Calculated properties

Formula; Symmetry; Method; Remark; G_Hill [GPa]; Young's modulus (Voigt–Reuss–Hill average) [GPa]; Elastic modulus C11 [GPa]; Elastic modulus C12 [GPa]; Elastic modulus C13 [GPa]; Elastic modulus C33 [GPa]
rhombohedral Li4Rh2ZnPb; R3m; MACE-MPA-0 (machine-learned potential); -; 23.70; 63.51; 115.1; 45.53; 35.51; 131.3
La2BiF2Cl; P4mm; PET-MAD-S 1.6 (machine-learned potential); doubtful: the cell is unstable against strain in DFT; 15.14; 42.38; 107.5; 43.75; 62.42; 83.96